formula, symmetry, functional, lowest zone-center optical phonon frequency (negative if imaginary) [cm^-1]
TaHfCSi, R3m, SevenNet-l3i5 (machine-learned potential), 100.2
NiPdPtCo, P4mm, PET-OMat-S (machine-learned potential), 92.43